Computed values

alpha-Al2O3 (space group R-3c), Cr on Al's site, net spin 2 μB at charge +1 and 3 μB at charge 0 by HISS + one-dimensional multiphonon theory with HSE06 coupling (remark: such values missed their lab check badly, and real capture can be far faster) => direct MPE hole capture cross section at room temperature (initial charge 0) 1.1e-16 cm²
rutile TiO2 (space group P42/mnm), Ag on Ti's site, net spin 0 μB at charge -1 and 1 μB at charge -2, in a metastable form at charge -2 by r²SCAN + one-dimensional multiphonon theory with HSE06 coupling (remark: the spin is unsure; a lower electronic state was found; depends on the cell's size; the host also self-traps holes; other routes probably dominate; such values missed their lab check badly, and real capture can be far faster) => direct MPE hole capture cross section at room temperature (initial charge -2) 1.5e-17 cm²
β-silicon nitride, Si-site Ti, spin state with total moment 1 μB for defect charge -1 and 2 μB for defect charge -2 by HISS + one-dimensional multiphonon theory with HSE06 coupling (remark: other routes probably dominate; depends on where the coupling is taken; such values missed their lab check badly, and real capture can be far faster) => direct multiphonon electron capture cross-section at room temperature, charge state -1 3e-20 cm²
wurtzite gallium(III) nitride, F in an interstitial position, spin state with total moment 1 μB for defect charge 0 and 0 μB for defect charge -1 by DD-r²SCAN + one-dimensional multiphonon theory with HSE06 coupling (remark: one charge is never the lowest (negative U); from an extrapolated curve; other routes probably dominate; such values missed their lab check badly, and real capture can be far faster) => direct MPE hole capture cross section at room temperature (initial charge -1) 1.1e-17 cm²
monoclinic HfO2 (space group P21/c), S on O's site, on the O site with 3 Hf neighbours at a mean 2.08 Å, net spin 1 μB at charge +1 and 0 μB at charge 0 by r²SCAN + one-dimensional multiphonon theory with HSE06 coupling (remark: it has rearranged away from the named sites; one charge is never the lowest (negative U); the host also self-traps holes; depends on where the coupling is taken; such values missed their lab check badly, and real capture can be far faster) => direct MPE hole capture cross section at room temperature (initial charge 0) 1.1e-14 cm²
InGaZnO4 (space group P2/m), vanadium (V, which isn't a vacancy) on Ga's site, with its cations ordered, net spin 0 μB at charge +2 and 1 μB at charge +1 by HSE06 + one-dimensional multiphonon theory (remark: other routes probably dominate; such values missed their lab check badly, and real capture can be far faster) => direct multiphonon electron capture cross-section at room temperature, charge state +2 2.1e-18 cm², direct multiphonon electron capture cross-section at 150 K, charge state +2 4.1e-18 cm², direct multiphonon electron capture cross-section at 450 K, charge state +2 1.4e-18 cm², direct multiphonon rate coefficient for electron capture at room temperature into the defect with initial charge q = +2 5e-11 cm³/s, activation energy of the electron capture cross-section near 300 K, charge state +2 -0.03 eV
zinc-blende SiGe, H in an interstitial position, atomically ordered alloy, net magnetization 0 μB/cell (q = +1), 1 μB/cell (q = 0), metastable structure at q = 0 by r²SCAN + one-dimensional multiphonon theory with HSE06 coupling (remark: one charge is never the lowest (negative U); from an extrapolated curve; other routes probably dominate; such values missed their lab check badly, and real capture can be far faster) => direct multiphonon electron capture cross-section at room temperature, charge state +1 1.1e-14 cm²
low quartz (silicon dioxide), defect pair of a vacancy on the O sublattice and Si-site P, spin state with total moment 0 μB for defect charge +1 and 1 μB for defect charge 0, metastable form of the defect at charge 0 by DD-r²SCAN + one-dimensional multiphonon theory with HSE06 coupling (remark: the carrier changes its orbital on the way; one vibration describes it poorly; from an extrapolated curve; such values missed their lab check badly, and real capture can be far faster) => direct multiphonon electron capture cross-section at room temperature, charge state +1 1.2e-14 cm²
4H-silicon carbide (space group P6_3mc, No. 186), Si-site Ir, Si(h) site, total magnetization 0 μ_B (q = +1) and 1 μ_B (q = 0) by r²SCAN + one-dimensional multiphonon theory with HSE06 coupling (remark: from an extrapolated curve; other routes probably dominate; such values missed their lab check badly, and real capture can be far faster) => direct multiphonon electron capture cross-section at room temperature, charge state +1 1.4e-17 cm²
wurtzite zinc(II) oxide (space group P6_3mc, No. 186), O-site N, spin state with total moment 1 μB for defect charge 0 and 0 μB for defect charge -1 by HISS + one-dimensional multiphonon theory with HSE06 coupling (remark: this level is far from its measurements; such values missed their lab check badly, and real capture can be far faster) => direct multiphonon electron capture cross-section at room temperature, charge state 0 8.3e-18 cm²
beta-Ga2O3 (space group C2/m), As on O's site, on the O site with 4 Ga neighbours at a mean 2.01 Å, net spin 1 μB at charge +4 and 0 μB at charge +3 by DD-r²SCAN + one-dimensional multiphonon theory with HSE06 coupling (remark: it has rearranged away from the named sites; one charge is never the lowest (negative U); an unsure charge correction; one vibration describes it poorly; other routes probably dominate; such values missed their lab check badly, and real capture can be far faster) => direct multiphonon electron capture cross-section at room temperature, charge state +4 1.2e-21 cm²
diamond cubic silicon (space group Fd-3m, No. 227), As–vacancy pair (E center), spin state with total moment 1 μB for defect charge 0 and 0 μB for defect charge -1 by HSE06 + one-dimensional multiphonon theory (remark: the spin is unsure; such values missed their lab check badly, and real capture can be far faster) => direct multiphonon electron capture cross-section at room temperature, charge state 0 4.6e-14 cm², direct multiphonon electron capture cross-section at 150 K, charge state 0 3.6e-14 cm², direct multiphonon electron capture cross-section at 450 K, charge state 0 5.1e-14 cm², direct multiphonon rate coefficient for electron capture at room temperature into the defect with initial charge q = 0 9.4e-07 cm³/s, activation energy of the electron capture cross-section near 300 K, charge state 0 0.01 eV
cubic indium sesquioxide, vacancy on the In sublattice, 6-fold O-coordinated In site, mean distance 2.19 Å, total magnetic moment 3 μB for q = +2 and 2 μB for q = +1 by HISS + one-dimensional multiphonon theory with HSE06 coupling (remark: the same atoms are lower as another defect; the spin is unsure; from an extrapolated curve; other routes probably dominate; such values missed their lab check badly, and real capture can be far faster) => direct multiphonon electron capture cross-section at room temperature, charge state +2 4.1e-18 cm²
monoclinic zirconium oxide, Zr-site Re, spin state with total moment 1 μB for defect charge -4 and 0 μB for defect charge -5 by HISS + one-dimensional multiphonon theory with HSE06 coupling (remark: one charge is never the lowest (negative U); an unsure charge correction; the repulsion is overstated; such values missed their lab check badly, and real capture can be far faster) => direct multiphonon electron capture cross-section at room temperature, charge state -4 1.2e-21 cm²